## (101) α-cristobalite SiO2 bearing 4.9 OCH3 groups per nm², etch step (*O)3Si(OCH3) + HF(g) + H2O(g) → (*O)3SiF + CH3OH(g) + H2O(g) (HF replacing OCH3, with H2O as the proton's relay), 1.63 nm² cell
rev-vdW-DF2//r2SCAN+rVV10 results
remark: not checked against measurements
E(slab with both reactants co-adsorbed) − E(slab) − ΣE(isolated molecules): -1.11 eV
overall reaction energy (isolated reactants to isolated products): -0.12 eV
reaction energy E_rxn (separated reactants to separated products, best of the sites sampled): -0.24 eV
reaction energy from separated reactants to adsorbed products: -0.25 eV
ΔE_des for removal of both gas-phase products: 0.13 eV

## (0001) surface of β-Si3N4 terminated by OH (6.0 nm⁻²) and NH (6.0 nm⁻²), etch step (*N)2(*NH)Si(OH) + H2O(g) + H2O(g) → (*N)(*NH)Si(OH)2 + *NH + H2O(g) (H2O breaking the Si-N back bond (to *N), with a second H2O as the proton's relay), 1.50 nm² cell
HSE06-D3(BJ)//r2SCAN+rVV10 with a CCSD(T) cluster correction results
remark: not checked against measurements; the surface is metastable, as it has a lower form
E(slab with both reactants co-adsorbed) − E(slab) − ΣE(isolated molecules): -1.07 eV
overall reaction energy (isolated reactants to isolated products): 0.63 eV
reaction energy from separated reactants to adsorbed products: 0.24 eV